Simulation summary

Crystal & Method & Remark & Φm of the separated electrode [eV] \\
\hline
Ba₃Ni on a-Al₂O₃ & r2SCAN & a learned potential made the glass & 2.28 \\